{"formula": "tetragonal Sn2TiO4", "sg": "No. 135", "case": "Ir replacing Sn (Ir_Sn), 1 in 8", "xc": "GGA-PBEsol", "substitution energy [eV]": 4.37}
{"formula": "rhombohedral LaPt4CuGa2", "sg": "No. 166", "case": "Si replacing Ga (Si_Ga), 1 in 8", "xc": "PET-MAD-S 1.6 (machine-learned potential)", "substitution energy [eV]": -0.09}
{"formula": "cubic MoPd12 (001)", "sg": "No. 204", "case": "3.7 Å film", "xc": "HSE06", "remark": "doubtful: it includes the strain energy of another functional's geometry", "surface energy [J/m²]": 1.66}
{"formula": "Ti4FeNi", "sg": "Cmmm", "case": "(010) surface, 14.3 Å film", "xc": "LDA", "remark": "doubtful: it includes the strain energy of another functional's geometry", "surface energy [J/m²]": 2.58}
{"formula": "monoclinic YIrO4", "sg": "No. 14", "xc": "MS-PBEl", "density of states within about 0.4 eV of the Fermi level [states/eV per atom]": 0.574}
{"formula": "orthorhombic IrAlO4", "sg": "No. 65", "xc": "GGA-PBEsol", "density of states within about 0.2 eV of the Fermi level [states/eV per atom]": 0.393, "shear modulus (Hill average) [GPa]": 119.3, "Young's modulus (Hill average) [GPa]": 307.2, "Poisson's ratio (Hill average)": 0.287, "longitudinal speed of sound in a polycrystal [km/s]": 7.079, "transverse speed of sound in a polycrystal [km/s]": 3.868}
{"formula": "trigonal RaMnTeO6", "sg": "No. 149", "case": "neutral interstitial Ar atom (Ar_i), 27-atom cell", "xc": "GGA-PBEsol", "net spin moment of the cell [μB]": 9, "largest spin moment on one atom [μB]": 2.465}
{"formula": "Ca4MgSn3", "sg": "C2/c", "case": "neutral Ca-on-Sn antisite (next to 8 Ca and 2 Sn), 32-atom cell, from the pure elements", "xc": "HSE06", "remark": "doubtful: it includes the strain energy of another functional's geometry", "formation energy [eV]": 1.45}
{"formula": "tetragonal MgWRh2", "sg": "No. 123", "case": "Ta replacing W (Ta_W), 1 in 8", "xc": "LDA", "density of states within about 0.4 eV of the Fermi level [states/eV per atom]": 0.583}
{"formula": "tetragonal PdNiGa", "sg": "No. 129", "case": "Ge replacing Ga (Ge_Ga), 1 in 8", "xc": "r²SCAN", "density of states within about 0.4 eV of the Fermi level [states/eV per atom]": 0.555}
{"formula": "Cu3Mo2O9", "sg": "P-1", "case": "Se substituting for Cu (site 1 of 3), 1 in 6", "xc": "N12-SX", "computed gap between filled and empty levels [eV]": 0.471, "net spin moment of the cell [μB]": 4.997, "largest spin moment on one atom [μB]": 0.771}
{"formula": "IrPdNi2Si2", "sg": "P4mm", "case": "neutral Ni vacancy, 24-atom cell", "xc": "GGA-PBEsol", "density of states within about 0.4 eV of the Fermi level [states/eV per atom]": 0.417}
{"formula": "hexagonal HgO", "xc": "LDA+U", "computed widest gap near the Fermi level [eV]": 0.316, "computed gap between filled and empty levels [eV]": 0.316, "expt.": "HgO (montroydite, Pnma): band gap 1.9 eV"}
{"formula": "orthorhombic Nb2WReSe8", "sg": "No. 25", "case": "In replacing Re (In_Re), 1 in 4", "xc": "r²SCAN", "remark": "doubtful: it includes the strain energy of another functional's geometry", "substitution energy [eV]": -0.30}
{"formula": "orthorhombic FeAl6", "sg": "No. 63", "case": "Ni replacing Al (Ni_Al) (site 3 of 3), 1 in 24", "xc": "r²SCAN+rVV10", "substitution energy [eV]": -0.15}
{"formula": "HfNiZn11", "sg": "P-1", "case": "neutral Zn vacancy (next to 2 Ni and 8 Zn), 26-atom cell, from the pure elements", "xc": "SevenNet-0 (machine-learned potential)", "formation energy [eV]": 0.42}